Computed values

AB-type thermal ALD of MoSi2 on silicon-terminated hexagonal MoSi2(10-11) (A = MoCl4, B = SiH3N(CH3)2), doses: 10 Pa for 2 s then 100 Pa for 10 s, with 5 s purges; a mean-field microkinetic model on rev-vdW-DF2 (worse than guessing on published processes) (remark: this model missed its lab check; some by-products' volatility is assumed; saturation is unsure, as dense layers rebuild the surface; self-limited growth, with solid C favoured; the amount may depend on the film's assumed reach); net growth per cycle (GPC) of Mo at 400 °C 8.3 atoms/nm²; net growth per cycle (GPC) of Si at 400 °C 17 atoms/nm²